Computed values

| Formula | Space group | Case | Method | Remark | Result |
|---|---|---|---|---|---|
| YTaN2O | P4mm | - | SevenNet-l3i5+D3(BJ) (machine-learned potential) | - | single-crystal elastic constant C11 169.6 GPa; single-crystal elastic constant C12 85.98 GPa; single-crystal elastic constant C13 70.84 GPa; single-crystal elastic constant C33 80.73 GPa; single-crystal elastic constant C44 -94.08 GPa |
| Ba3Mn2O3S4 | P63 | on the lattice of Ba3V2O3S4 | PBEsol+DMFT | - | maximum PM-phase persistent d-shell moment 4.046 Bohr magnetons; largest instantaneous d-shell magnetic moment 4.173 Bohr magnetons |
| ZrTi3Pt4In2Sb2 | #5 | same cell size and shape as ZrTi3Ni4In2Sb2 | hybrid DFT (HSE06) | - | average nearest-neighbor distance 2.551 angstrom; ⟨dNN⟩ (Pt site, 8-fold coordination) 2.573 angstrom |
| Ti3Mo3CN5 | P3m1 | - | RPA@r²SCAN | - | heat of formation -0.9 eV per atom |
| Pd3PtNi6 | #8 | Cm ordering, 36% unlike pairs | r²SCAN+rVV10 | doubtful: it includes the strain energy of another functional's geometry | energy measured from that of the Pm ordering with an unlike-pair fraction of 54% -14.05 meV atom⁻¹ |
| LiTaOsSn | F-43m | - | optB88-vdW | - | theoretical band-gap energy 0.6 eV |
| Cu7S5SeTe | #160 | pressure: 12 GPa | MS-PBEl | - | density of electronic states g(E) within roughly 0.4 eV on either side of the Fermi level 0.613 states/eV per atom |
| Sc2VPO8 | #119 | - | DFT-PBEsol | - | hole effective mass mh* harmonically averaged over directions 4.970 m₀ |
| YBr3 | #59 | - | hybrid DFT (HSE06) | - | theoretical band-gap energy 4.3 eV |
| NbVN | #129 | - | hybrid DFT (HSE06) | - | softest optical mode frequency at q = 0 (negative if unstable) 142.5 cm-1 |
| BiO2 | P42/mnm | started as Imma | rSCAN | doubtful: it includes the strain energy of another functional's geometry | energy difference ΔE vs. the rutile-type polymorph -1.42 meV atom⁻¹ |
| Ir2CoAl4 | #123 | - | DFT-PBEsol | - | cell volume per atom 14 A^3/atom |